Computed values

[a mean-field microkinetic model on r2SCAN+rVV10//rev-vdW-DF2 (worse than guessing on published processes)] RuO4/H2 thermal ALD process for Ru on Ru(10-11), doses: 10 Pa for 2 s then 100 Pa for 10 s, with 5 s purges (remark: this model missed its lab check; no growth of Ru, with solid RuO2 favoured; that may be false, as this functional puts deposition too far uphill): net growth per cycle (GPC) of Ru at 100 °C = 0.00 atoms/nm²
[a mean-field microkinetic model on optB88-vdW//rev-vdW-DF2 (worse than guessing on published processes)] thermal ALD of RuSi on Ru/Si-terminated CsCl-type RuSi(110) from RuF5, then SiH4, doses: 10 Pa for 2 s then 100 Pa for 10 s, with 5 s purges (remark: this model missed its lab check; some by-products' volatility is assumed; saturation is unsure, as dense layers rebuild the surface; self-limited growth, off the film's composition): net growth per cycle (GPC) of Ru at 100 °C = 1.9 atoms/nm², net growth per cycle (GPC) of Si at 100 °C = 2.8 atoms/nm²